Computed values

Formula & Symmetry & System & Method & Result \\
\hline
Cs2Mo4O13 & P-1 & start: r²SCAN & GW (G0W0@r2SCAN) & calculated band gap 5.40 eV \\
ordered Zr0.75Ti0.25O2 & P-1 & (21-1) facet & DFT-r2SCAN & ionization potential 7.01 eV \\
ZnC2S2O6F6 & R-3 & - & HSE06+D3 & calculated band gap 8.14 eV \\
Cd2GeAs4 & Pnma & interstitial H & r2SCAN, against HSE06's band edges & defect's donor level, below the conduction-band bottom 0.12 eV; defect's deepest level, from the nearer band edge 0.12 eV; defect's acceptor level, above the valence-band top 0.55 eV; formation energy of interstitial H⁺ at the valence-band top 1.25 eV \\
Hg3CdS4 & I-42m & (001) surface & r2SCAN+rVV10 & semilocal electron affinity 5.47 eV; semilocal ionisation energy 5.67 eV \\
Ti8Hg4CN3 & P-3m1 & - & DFT-r2SCAN & magnetic moment 0.00 μB/atom \\
Rh5Ge2Si & Pbam & - & DFT-r2SCAN & volume 13.8 Å³/atom \\
HfVIr & Imma & - & DFT-r2SCAN & formation energy -0.79 eV/atom \\
silver magnesium indium sulfide (AgMg2InS4) & Cm & - & a fit to the RPA's screening (on r2SCAN's bands) & inverse range of the screening 1.21 Å⁻¹ \\
Ba2ZrN2 & P-3m1 & - & r2SCAN+rVV10 & formation energy -1.08 eV/atom \\
Sn4SbTe3 & I4/mmm & - & r2SCAN+rVV10 & bulk modulus 49 GPa \\
calcium palladium germanide (Ca2Pd3Ge) & R-3m & neutral missing Pd atom & DFT-r2SCAN & change of the net moment by a vacancy 0.00 μB \\